Calculated properties

In experiments on Na2O7Ti3 (P21/m), the optical gap is 3.7 eV (pristine, undoped, UV-vis diffuse reflectance) and the density is 3.425 g/cm³ (298 K). Within HSE06 hybrid DFT, Na2O7Ti3 [P21/m, monoclinic] is found to have a calculated smallest valence-to-conduction band separation at the same k-point of 4.88 eV and a calculated density of 3.47 g/cm3. Within r2SCAN meta-GGA, AgCr(SO4)2 [C2/m] is found to have a net spin moment of 0.0 μB per atom. O4ScV [P-1, triclinic] (ion: Cu, by: interstitial, directions: 1) was studied in a search for hops corrected in HSE06 (with a learned potential, which alone relaxed some or all structures), where its HSE06-calculated migration energy Em of Cu_i along the easiest route equals 0.932 eV. kermesite (Sb2OS2) [P-1] was studied in r2SCAN+D4, where its net spin moment equals 0.0 μB per atom.